Calculated properties

Task: estimate the PBEsol result for CaBe2N2 in I4/mcm.
Answer: formation energy -1.17 eV/atom

Task: estimate the r2SCAN with hybrid band edges result for amorphous Sc0.8Hf0.2O0.97N0.42 on 4H-SiC (remark: a learned potential made the glass).
Answer: hole barrier 0.911 eV

Q: What does r2SCAN+rVV10 with HSE06 band edges give for cubic LiF (100) on top of cubic SnF3 (100)?
A: The valence offset (film less substrate) is -2.86 eV and the conduction offset (film less substrate) is 5.02 eV.

Task: estimate the r2SCAN result for V3Ta on amorphous Al2O3 (remark: a learned potential made the glass).
Answer: work function of the parted electrode 3.86 eV and unrelaxed work of separation 3.29 J/m²